First-principles data

When VWRhAu (Pmmm) is calculated with HSE12, the polycrystalline transverse sound velocity is 2.976 km s⁻¹ and the Debye temperature derived from elastic moduli is 404.9 K.